YGaI [P-3m1, #164]
functional: PBEsol
logarithmic average phonon frequency ω_log: 13.7 meV
electron–phonon coupling constant times mean square phonon energy: 55 meV²

LuBC [Cmcm, #63]
functional: PBEsol
logarithmic average phonon frequency ω_log: 36.4 meV
electron–phonon coupling constant times mean square phonon energy: 906 meV²